Computed values

Compound, Space group, Functional, Result
Gd2Cu9Al8, R-3m, DFT (r2SCAN), atomic volume 14.8 Å³ per atom
PtAu2Cl4, C2/m, r2SCAN+D4, magnetic moment 0.00 μ_B/atom